r²SCAN+rVV10 predicts that monoclinic (P21/c) ZrO₂ with Ge on 12.5% of cation sites, the dopants filling adjacent cation planes in turn, normal to the polar phase's b axis (no applied stress or strain, modeled with a Zr₂₈Ge₄O₆₄ cell) (remark: not checked against measurements; the monoclinic phase is strongly distorted) has a mean optical permittivity of 4.78.